Computed values

Task: estimate the r2SCAN+rVV10 result for the reaction Si-C + CH3OH → Si-OCH3 + H-C of one molecule with one Si-C bond in amorphous SiBCN containing 8 atomic percent hydrogen (modeled as Si28B24N54C8H10) (one representative bond, no molecule present yet, d(Si–C) = 1.81 Å, attacked Si bound to 2 N + 2 C, leaving C to 2 B + 2 Si, angles to the bond at C = 81°, 104°, 132°) (remark: the glass is a bond-switching model).
Answer: Bader charge of the attacked Si 2.94 e and Bader charge of the leaving C -2.72 e

Task: estimate the r2SCAN+rVV10 result for the reaction Si-O + CH3OH → Si-OCH3 + H-O of one molecule with one Si-O bond in a-SiOC (9 at.% C, H-free, Si42C10O64 supercell) (in the activated complex formed at one typical bond 1.67 Å long, with 3 O and 1 C around the attacked silicon and 2 Si around the outgoing oxygen at 131° to the bond) (remark: the glass is a bond-switching model).
Answer: Bader charge of the attacked Si 3.11 e, Bader charge of the leaving O -1.53 e, Bader charge of the molecule's O -1.34 e and Bader charge of the transferred H 0.65 e

Q: What does r2SCAN+rVV10 give for the reaction Si-O + NH3 → Si-NH2 + H-O of one molecule with one Si-O bond in non-crystalline Zn2SiO4 (at one 1.6 Å bond picked for a low transition state, with the attacked Si bonded to 4 O, and the leaving O to 1 Si and 1 Zn at an angle of 109° to the bond, before the molecule comes) (remark: a learned potential made the glass)?
A: The Bader charge of the attacked Si is 3.22 e and the Bader charge of the leaving O is -1.50 e.

Task: estimate the r2SCAN+rVV10 result for the reaction Si-N + H2 → Si-H + H-N of one molecule with one Si-N bond in amorphous SiCN:H with a hydrogen content of 21 at.% (simulation cell Si46N32C26H28) (at one 1.94 Å bond picked for a low transition state, with the attacked Si bonded to 2 N and 2 C, and the leaving N to 3 Si at angles of 103° and 144° to the bond, at the transition state) (remark: the glass is a bond-switching model).
Answer: Bader charge of the attacked Si 2.79 e, Bader charge of the leaving N -2.13 e, Bader charge of the molecule's attacking H -0.37 e and Bader charge of the transferred H 0.26 e

Q: What does r2SCAN+rVV10 give for the reaction Si-OH + HBr → Si-Br + H2O of one molecule with one Si-OH bond in a-SiO2 (1 OH per 6 Si, Si36O75H6 supercell) (at one 1.62 Å bond picked for a low product, with the attacked Si bonded to 4 O, and the leaving O to 1 H and 1 Si at an angle of 118° to the bond, at the transition state) (remark: the glass is a bond-switching model)?
A: The Bader charge of the attacked Si is 3.15 e, the Bader charge of the leaving O is -1.39 e, the Bader charge of the molecule's Br is -0.68 e and the Bader charge of the transferred H is 0.66 e.

Task: estimate the r2SCAN+rVV10 result for the reaction Si-CH3 + HBr → Si-Br + CH4 of one molecule with one Si-CH3 bond in porous OSG (SiCOH) with CH3/Si = 2/3 (Si27C18O45H54 cell) (post-reaction structure, single representative site, starting from Si-C length 1.84 Å, attacked Si coordination 3 O + 1 C, leaving C coordination 3 H + 1 Si, angles at C of 110, 110 and 112 deg to the bond) (remark: the glass is a bond-switching model).
Answer: Bader charge of the attacked Si 3.16 e and Bader charge of the molecule's Br -0.72 e

Task: estimate the r2SCAN+rVV10 result for the reaction Si-N + H2 → Si-H + H-N of one molecule with one Si-N bond in non-crystalline Hf2Si2O5N2 (at one 1.68 Å bond picked for a low transition state, with the attacked Si bonded to 2 O and 2 N, and the leaving N to 2 Si and 1 Hf at angles of 121° and 128° to the bond, at the transition state) (remark: a learned potential made the glass; other bonds change too; the attacked bond doesn't fully break).
Answer: Bader charge of the attacked Si 3.20 e, Bader charge of the leaving N -2.01 e, Bader charge of the molecule's attacking H -0.42 e and Bader charge of the transferred H 0.37 e

Task: estimate the r2SCAN+rVV10 result for the reaction Si-O + NH3 → Si-NH2 + H-O of one molecule with one Si-O bond in non-crystalline TiSi2O6 (at the saddle point for breaking a typical 1.61 Å bond between the Si under attack (4 O neighbors) and the leaving O (2 Si neighbors, bond angle 134°)) (remark: a learned potential made the glass; other bonds change too; the attacked bond doesn't fully break).
Answer: Bader charge of the attacked Si 3.19 e, Bader charge of the leaving O -1.55 e, Bader charge of the molecule's N -1.40 e and Bader charge of the transferred H 0.69 e